Calculated properties

Compound, Case, Functional, Remark, "Closest Cl···Hf contact, Cl of the molecule to Hf of the surface [Å]", "Closest Hf···O contact, Hf of the molecule to O of the surface [Å]", Height of the precursor Hf atom above the topmost heavy atom of the undisturbed layer [Å], Q_Bader(adsorbate) [e]
amorphous HfO2 with 6.7 OH/nm², "HfCl4 adsorbed on a full inhibitor layer of butanethiol (bound by BuSH + OH* → C4H9S* + H2O; 3.3 per nm²), less one molecule per cell,, 1.19 nm² surface unit cell", r2SCAN+rVV10, one patch of a glass that a learned potential made, 2.84, 2.01, -0.1, -0.12